Calculated properties

formula & symmetry & theory & result \\
\hline
monoclinic PuPb2SrO6 & C2/m & HSE06 & calculated smallest direct gap 2.75 eV \\
trigonal AlSrIO6 & P-31c & HSE06 & calculated smallest direct gap 5.06 eV; calculated band gap in the presence of spin-orbit coupling 4.98 eV; calculated minimum vertical band gap in the presence of SOC 5.06 eV \\